C14H8AgN5 (C2/c)
functional: r²SCAN+rVV10
mean net atomic charge of Ag from Bader analysis: 0.67 e
mean net atomic charge of C from Bader analysis: 0.37 e
mean net atomic charge of N from Bader analysis: -1.31 e
mean net atomic charge of H from Bader analysis: 0.09 e

Ga5Al7 (C2/m)
functional: r2SCAN
mean net atomic charge of Ga from Bader analysis: -0.49 e
mean net atomic charge of Al from Bader analysis: 0.35 e

AgPbBiBr6 (P-31c)
functional: r²SCAN+rVV10
mean net atomic charge of Ag from Bader analysis: 0.54 e
mean net atomic charge of Pb from Bader analysis: 1.23 e
mean net atomic charge of Bi from Bader analysis: 1.54 e
mean net atomic charge of Br from Bader analysis: -0.55 e

K2Li2PdO4 (C2/m)
functional: r2SCAN
mean net atomic charge of K from Bader analysis: 0.82 e
mean net atomic charge of Li from Bader analysis: 0.87 e
mean net atomic charge of Pd from Bader analysis: 1.35 e
mean net atomic charge of O from Bader analysis: -1.18 e

SrMg4Ga4 (P4_2/nmc)
functional: r2SCAN
mean net atomic charge of Sr from Bader analysis: 1.40 e
mean net atomic charge of Mg from Bader analysis: 1.47 e
mean net atomic charge of Ga from Bader analysis: -1.82 e

CuNi2IrO6 (P1)
functional: r²SCAN+U
mean net atomic charge of Cu from Bader analysis: 1.26 e
mean net atomic charge of Ni from Bader analysis: 1.38 e
mean net atomic charge of Ir from Bader analysis: 2.16 e
mean net atomic charge of O from Bader analysis: -1.03 e

BaAgCuCl5 (C2/c)
functional: r²SCAN+U+rVV10
mean net atomic charge of Ag from Bader analysis: 0.72 e
mean net atomic charge of Ba from Bader analysis: 1.64 e
mean net atomic charge of Cu from Bader analysis: 0.85 e
mean net atomic charge of Cl from Bader analysis: -0.64 e

HgSO4 (Pmn2_1)
functional: r2SCAN
mean net atomic charge of Hg from Bader analysis: 1.30 e
mean net atomic charge of S from Bader analysis: 4.05 e
mean net atomic charge of O from Bader analysis: -1.34 e

Ni3RhSe6 (R3)
functional: r2SCAN
mean net atomic charge of Ni from Bader analysis: 0.53 e
mean net atomic charge of Rh from Bader analysis: 0.32 e
mean net atomic charge of Se from Bader analysis: -0.32 e

Ba2EuReO6 (Fm-3m)
functional: r2SCAN
mean net atomic charge of Ba from Bader analysis: 1.59 e
mean net atomic charge of Eu from Bader analysis: 1.80 e
mean net atomic charge of Re from Bader analysis: 2.72 e
mean net atomic charge of O from Bader analysis: -1.28 e

Hf2RhZn (P4/mmm)
functional: r2SCAN
mean net atomic charge of Hf from Bader analysis: 1.44 e
mean net atomic charge of Rh from Bader analysis: -1.92 e
mean net atomic charge of Zn from Bader analysis: -0.95 e

VWIr6 (P-6m2)
functional: r2SCAN
mean net atomic charge of V from Bader analysis: 1.40 e
mean net atomic charge of W from Bader analysis: 1.35 e
mean net atomic charge of Ir from Bader analysis: -0.46 e

La2Co3CuAs4 (P-4m2)
functional: r2SCAN
mean net atomic charge of La from Bader analysis: 1.55 e
mean net atomic charge of Co from Bader analysis: -0.05 e
mean net atomic charge of Cu from Bader analysis: 0.03 e
mean net atomic charge of As from Bader analysis: -0.74 e

Ca3ZnGa3 (C2/m)
functional: r2SCAN
mean net atomic charge of Ca from Bader analysis: 1.35 e
mean net atomic charge of Zn from Bader analysis: -0.53 e
mean net atomic charge of Ga from Bader analysis: -1.17 e

PuB2O6 (C2)
functional: r²SCAN+rVV10
mean net atomic charge of Pu from Bader analysis: 2.81 e
mean net atomic charge of B from Bader analysis: 2.43 e
mean net atomic charge of O from Bader analysis: -1.28 e

Ca6Sn2P (P-62m)
functional: r2SCAN
mean net atomic charge of Ca from Bader analysis: 1.28 e
mean net atomic charge of Sn from Bader analysis: -2.65 e
mean net atomic charge of P from Bader analysis: -2.35 e

BaGeS2 (P2_1/c)
functional: r²SCAN+rVV10
mean net atomic charge of Ba from Bader analysis: 1.48 e
mean net atomic charge of Ge from Bader analysis: 0.74 e
mean net atomic charge of S from Bader analysis: -1.11 e

K3Sc3UTe8 (R-3m)
functional: r²SCAN+rVV10
mean net atomic charge of K from Bader analysis: 0.79 e
mean net atomic charge of Sc from Bader analysis: 1.71 e
mean net atomic charge of U from Bader analysis: 1.76 e
mean net atomic charge of Te from Bader analysis: -1.16 e

defect chalcopyrite ZnGa2Te4
functional: r²SCAN+rVV10
mean net atomic charge of Zn from Bader analysis: 0.57 e
mean net atomic charge of Ga from Bader analysis: 0.69 e
mean net atomic charge of Te from Bader analysis: -0.48 e

Rb2K5Au5O2 (Immm)
functional: r2SCAN
mean net atomic charge of Rb from Bader analysis: 0.78 e
mean net atomic charge of K from Bader analysis: 0.80 e
mean net atomic charge of Au from Bader analysis: -0.61 e
mean net atomic charge of O from Bader analysis: -1.24 e

SrZrSi3O9 (P-6c2)
functional: r2SCAN
mean net atomic charge of Sr from Bader analysis: 1.73 e
mean net atomic charge of Zr from Bader analysis: 2.77 e
mean net atomic charge of Si from Bader analysis: 3.33 e
mean net atomic charge of O from Bader analysis: -1.61 e

Sr3N2 (R-3)
functional: r2SCAN
mean net atomic charge of Sr from Bader analysis: 1.34 e
mean net atomic charge of N from Bader analysis: -2.01 e

W2Ru3Ga (P4/mmm)
functional: r2SCAN
mean net atomic charge of W from Bader analysis: 0.71 e
mean net atomic charge of Ru from Bader analysis: -0.63 e
mean net atomic charge of Ga from Bader analysis: 0.47 e

LaY11 (P6/mmm)
functional: r2SCAN
mean net atomic charge of La from Bader analysis: -0.02 e
mean net atomic charge of Y from Bader analysis: 0.00 e

Sr3Rh3Ga8 (Immm)
functional: r2SCAN
mean net atomic charge of Sr from Bader analysis: 1.33 e
mean net atomic charge of Rh from Bader analysis: -0.85 e
mean net atomic charge of Ga from Bader analysis: -0.18 e

La2Pd4ZnGa3 (P-4m2)
functional: r2SCAN
mean net atomic charge of La from Bader analysis: 1.60 e
mean net atomic charge of Pd from Bader analysis: -0.94 e
mean net atomic charge of Zn from Bader analysis: 0.13 e
mean net atomic charge of Ga from Bader analysis: 0.14 e

Tl2AgSn3S8 (R3m)
functional: r²SCAN+rVV10
mean net atomic charge of Tl from Bader analysis: 0.65 e
mean net atomic charge of Ag from Bader analysis: 0.57 e
mean net atomic charge of Sn from Bader analysis: 1.70 e
mean net atomic charge of S from Bader analysis: -0.87 e

Mn2ZnGa (I4/mmm)
functional: r2SCAN
mean net atomic charge of Mn from Bader analysis: 0.35 e
mean net atomic charge of Zn from Bader analysis: -0.28 e
mean net atomic charge of Ga from Bader analysis: -0.42 e

Li4Ni3Fe(PO4)4 (Pm)
functional: r²SCAN+U
mean net atomic charge of Li from Bader analysis: 0.91 e
mean net atomic charge of Ni from Bader analysis: 1.42 e
mean net atomic charge of Fe from Bader analysis: 1.53 e
mean net atomic charge of P from Bader analysis: 3.86 e
mean net atomic charge of O from Bader analysis: -1.55 e

PtCu5Zn6 (Immm)
functional: r2SCAN
mean net atomic charge of Pt from Bader analysis: -1.01 e
mean net atomic charge of Cu from Bader analysis: -0.11 e
mean net atomic charge of Zn from Bader analysis: 0.26 e

C8H18N2O4 (C2/m)
functional: r²SCAN+rVV10
mean net atomic charge of C from Bader analysis: 0.55 e
mean net atomic charge of H from Bader analysis: 0.17 e
mean net atomic charge of O from Bader analysis: -1.28 e
mean net atomic charge of N from Bader analysis: -1.16 e

FrCl4 (P1)
functional: r²SCAN+rVV10
mean net atomic charge of Fr from Bader analysis: 0.90 e
mean net atomic charge of Cl from Bader analysis: -0.23 e